Q: What does r2SCAN+rVV10 give for the reaction Ge-Se + NH3 → Ge-NH2 + H-Se of one molecule with one Ge-Se bond in vitreous GeSe (one Ge–Se–Ge linkage of 94° picked for low TS energy, reacting bond 2.43 Å, with 2 Se and 2 Ge on the attacked Ge and 2 Ge on the leaving Se) (remark: a learned potential made the glass)?
A: The zero-point shift in the energy of the molecular precursor state at the bond (free gas and empty glass as reference) is 0.09 eV.